{"formula": "β-Si3N4(0001) with 6.0 surface NH2 and 6.0 surface NH species per square nanometre", "case": "reaction N-Ta(NMe2)4* + NH3 → N-Ta(NH2)(NMe2)3* + HNMe2 (co-reactant's ligand exchange; following N-H* + Ta(NMe2)5 → N-Ta(NMe2)4* + HNMe2; the grafted Ta is bonded to one NH of the surface), 1.50 nm² simulation cell", "xc": "ωB97M-V//r²SCAN+rVV10", "remark": "r2SCAN+rVV10 missed its lab check on barriers", "barrier height referenced to the adsorbed state [eV]": 0.90, "energy of the transition state above the separated reactants [eV]": 0.57, "energy barrier of the reverse surface reaction, from adsorbed products [eV]": 0.93, "energetic span of the reaction path, desorption included (largest rise from any state to a later one) [eV]": 0.90}
{"formula": "Si(100)-(2×1) slab fully Cl-capped at the dimers, one Cl per dimer atom", "case": "etch step Cl(g) → Cl (on its neighbour Si), with the surface's Ge-Si (the named bond) parted (the first reaction of Cl• near the Ge-Si dimer bond of (*Si)2(*SiCl)GeCl; Ge in place of the reacting Si atom), in-plane supercell area: 1.18 nm2", "xc": "HSE06-D3(BJ)//r²SCAN+rVV10", "remark": "this method missed its lab check on barriers; another bond may react more easily; its electronic state is in doubt; semilocal DFT tends to lower or remove radicals' barriers; the etchant has already bound at the start; the path was followed in a higher electronic state; the saddle may be that of another motion", "ETS − E_intermediate [eV]": 0.67}
{"formula": "α-cristobalite SiO2(101) with 4.9 single silanols per nm²", "case": "etch step (*O)3SiCl + H2O(g) → (*O)3Si(OH) + HCl(g) (H2O replacing Cl), 1.63 nm² cell", "xc": "rev-vdW-DF2//r²SCAN+rVV10", "remark": "r2SCAN+rVV10 missed its lab check on barriers; a higher saddle may lie on the way", "E_act (adsorbed reactants → TS) [eV]": 1.02, "ΔETS vs. isolated reactants [eV]": 0.32, "backward activation energy Ea,b (adsorbed products as reference) [eV]": 0.91}
{"formula": "adsorbate-free Ge(001)-(2×1) strained biaxially by −1.5% in the surface plane", "case": "reaction SiH4(g) → SiH3* + H* (dissociative adsorption) at the two atoms of one dimer (bare Ge and bare Ge), 2.48 nm² simulation cell", "xc": "r²SCAN+rVV10", "remark": "this method missed its lab check on barriers", "barrier height referenced to the adsorbed state [eV]": 0.60, "energy of the transition state above the separated reactants [eV]": 0.23, "reverse activation energy [eV]": 1.72, "overall activation energy, largest rise from any state to a later one [eV]": 0.60}
{"formula": "bare Cu(111)", "case": "reaction C4H10N* → C4H9N + H* at a full inhibitor layer of butylamine (bound by BuNH2 → C4H10N* + ½ H2; 6.1 per nm²), 1.48 nm² cell", "xc": "RPBE//r²SCAN+rVV10", "remark": "r2SCAN+rVV10 missed its lab check on layers' densities and losses", "activation barrier [eV]": 1.36, "E_rxn, adsorbed final state [eV]": 0.64, "reaction energy including product desorption [eV]": -0.55, "E_des of the gaseous product [eV]": -1.20}
{"formula": "otherwise H-saturated Si(001)(2×1)", "case": "reaction Si3H8(g) → SiH(SiH3)2* + H* (dissociative adsorption) at the two atoms of one dimer (bare Ge and bare Ge), 2.36 nm² simulation cell", "xc": "rev-vdW-DF2//r²SCAN+rVV10", "remark": "r2SCAN+rVV10 missed its lab check on barriers", "barrier height referenced to the adsorbed state [eV]": 0.51, "energy of the transition state above the separated reactants [eV]": 0.00, "reverse activation energy [eV]": 1.81, "overall activation energy, largest rise from any state to a later one [eV]": 0.51}
{"formula": "aminated monoclinic HfO2(001), with 3.8 bridging NH2 and 3.8 bridging OH per nm²", "case": "reaction N-H* + SiMe3(NMe2) → N-SiMe3* + HNMe2 (first ligand exchange), 1.06 nm² simulation cell", "xc": "rev-vdW-DF2//r²SCAN+rVV10", "remark": "r2SCAN+rVV10 missed its lab check on barriers", "barrier height referenced to the adsorbed state [eV]": 1.49, "energy of the transition state above the separated reactants [eV]": 0.88, "energy barrier of the reverse surface reaction, from adsorbed products [eV]": 1.42, "energetic span of the reaction path, desorption included (largest rise from any state to a later one) [eV]": 1.49}
{"formula": "α-AlF3(01-12) with one added AlF3 unit", "case": "ligand transfer F* + HCl → Cl* + HF, which hands Cl to the added Al atom (originally bonded to 5 F), 1.92 nm² cell", "xc": "r²SCAN+rVV10", "remark": "this method missed its lab check on barriers; a higher saddle may lie on the way; the barrier may be largely the molecule's release from another site", "E(TS) − E(adsorbed state) [eV]": 1.62, "ΔETS (relative to the separated reactants) [eV]": 0.54, "transition-state energy relative to the adsorbed products [eV]": 0.48}
{"formula": "bare Ru(0001)", "case": "reaction Ni(CO)4 → Ni(CO)3* + CO* (dissociative adsorption), 1.01 nm² cell", "xc": "r²SCAN+rVV10", "remark": "this method missed its lab check on barriers; a higher saddle may lie on the way; a lower path may exist; other bonds change too", "activation barrier relative to the start of the reaction pathway [eV]": 0.02, "energy of the transition state above the separated reactants [eV]": -4.22, "reverse activation energy [eV]": 0.02}
{"formula": "amorphous TiO2 film surface with an areal OH density of 4.1/nm²", "case": "reaction Mo(MeCp)(CO)2(NO) → Mo(CO)2(NO)* + MeCp* (Mo(MeCp)(CO)2(NO) = dicarbonyl(methylcyclopentadienyl)(nitrosyl)molybdenum), 1.46 nm² periodic slab model", "xc": "optB88-vdW//r²SCAN+rVV10", "remark": "r2SCAN+rVV10 missed its lab check on barriers; a lower path may exist; one patch of a glass that a learned potential made; the saddle may be that of another motion", "surface reaction barrier starting from the adsorbed state [eV]": 1.84, "saddle-point energy relative to the isolated reactants [eV]": 0.72}
{"formula": "H-covered 2×2 In0.25Ga0.75N(0001) with adsorbed N adatoms", "case": "reaction Mg(C5H5)2(g) + H* → MgC5H5* + C5H6(g) (exchange with a surface group; the molecule's C atom bonds to the surface group's H atom, and the rest of the molecule stays on the surface) at a surface N adatom, 1.11 nm² simulation cell", "xc": "RPBE//r²SCAN+rVV10", "remark": "not checked against measurements; one random arrangement of the alloy", "barrier height referenced to the adsorbed state [eV]": 1.66, "energy of the transition state above the separated reactants [eV]": 1.72, "reverse barrier (from the adsorbed state) [eV]": 0.83, "energetic span of the reaction path, desorption included (largest rise from any state to a later one) [eV]": 1.72}
{"formula": "H/O/TiN(111) with a full O layer on the next-layer N sites and an H:O ratio of 1:3, H sitting on O", "case": "reaction O-H* + MoO2Cl2 → O-MoO2Cl* + HCl, 0.93 nm² periodic slab model", "xc": "r²SCAN+rVV10", "remark": "this method missed its lab check on barriers; crowded by its periodic images; the adsorbed molecule is an ion; the path was followed in a higher electronic state", "surface reaction barrier starting from the adsorbed state [eV]": 0.90}
{"formula": "amorphous Al2O3 film surface with an areal OH density of 7.2/nm²", "case": "reaction O-H* + Ru(cymene)(chd) → O-Ru(chd)(cymene·H)* (Ru(cymene)(chd) = (1,3-cyclohexadiene)(p-cymene)ruthenium), 1.11 nm² periodic slab model", "xc": "optB88-vdW//r²SCAN+rVV10", "remark": "r2SCAN+rVV10 missed its lab check on barriers; a lower path may exist; an approximate top, which may be no true saddle; crowded by its periodic images; includes a surface proton's move; one patch of a glass that a learned potential made; the slab has a lower form", "surface reaction barrier starting from the adsorbed state [eV]": 1.91}
{"formula": "amorphous Si2N2O (1.7 NH2/nm², 3.4 OH/nm², 3.4 NH/nm²)", "case": "reaction O-H* + SiH3Cl → O-SiH3* + HCl, 1.18 nm² periodic slab model", "xc": "rev-vdW-DF2//r²SCAN+rVV10", "remark": "r2SCAN+rVV10 missed its lab check on barriers; its edge-sharing tetrahedra may be unusually reactive; one patch of a glass that a learned potential made; the slab has a lower form", "surface reaction barrier starting from the adsorbed state [eV]": 0.64, "saddle-point energy relative to the isolated reactants [eV]": 0.26}
{"formula": "OH-covered a-InGaZnO4 with 6.9 OH nm⁻²", "case": "reaction O-AlMe(OiPr)* + H2O → O-Al(OH)(OiPr)* + CH4 (co-reactant's ligand exchange; following O-H* + AlMe2(OiPr) → O-AlMe(OiPr)* + CH4; the grafted Al is bonded to two O of the surface), 1.16 nm² simulation cell", "xc": "HSE06-D3(BJ)//r²SCAN+rVV10", "remark": "r2SCAN+rVV10 missed its lab check on barriers; one patch of a glass that a learned potential made", "barrier height referenced to the adsorbed state [eV]": 1.35, "energy of the transition state above the separated reactants [eV]": 0.50, "energy barrier of the reverse surface reaction, from adsorbed products [eV]": 2.00}
{"formula": "Re(0001) at a terrace loading of 1.0 Cl/nm²", "case": "etch step *ReCl3 + *Cl → ReCl4(g) (the Re is an adatom, and takes Cl from the terrace), in-plane supercell area: 1.05 nm2", "xc": "rev-vdW-DF2//r²SCAN+rVV10", "remark": "not checked against measurements; a higher saddle may lie on the way", "activation energy [eV]": 0.68, "transition-state energy relative to the adsorbed products [eV]": 0.16}
{"formula": "otherwise H-covered 4H-SiC(000-1)", "case": "reaction H(g) + SiH3* → SiH2* + H2(g) (abstraction by a radical) at a surface C atom, a neighbouring C bears H, 0.98 nm² cell", "xc": "RPBE//r²SCAN+rVV10", "remark": "r2SCAN+rVV10 missed its lab check on barriers; the saddle may be that of another motion", "E_act (adsorbed reactants → TS) [eV]": 0.02, "ΔETS (vs. separated reactants) [eV]": 0.08, "reverse energy barrier from the product state before desorption [eV]": 0.88, "overall barrier for reaction and desorption, taken as the largest uphill energy difference from any earlier to any later state [eV]": 0.08}